First-principles data

## Ni-Ag-In compound Ni2AgIn2, (11-20) surface slab, ~9 Å thick, outermost Ag replaced by Pd
BEEF-vdW results
E_vac − E_F: 4.60 eV

## barium gold oxide (BaAuO2) in P63/mmc, No. 194, (11-20) surface plane, film 8.4 angstroms in thickness
DFT (r2SCAN) results
E_vac − E_F: 4.62 eV

## lanthanum aluminum silicide (La2AlSi) in P21/m, No. 11, (100) surface plane, film 17.5 angstroms in thickness
WC results
E_vac − E_F: 3.49 eV

## La-Cu compound La3Cu in Pnma, No. 62, (100) surface plane, film 3.5 angstroms in thickness
WC results
E_vac − E_F: 1.92 eV